| Compound | Symmetry | Theory | Result |
|---|---|---|---|
| Pd$_{4}$CuAgAu$_{2}$ | #123 | r2SCAN | resistivity times mean free path along worst axis 11.9 ×10⁻¹⁶ Ω m² |
| C10H8N4O3S | P21 | r2SCAN+rVV10 | mean electron mass 5.90 m_e |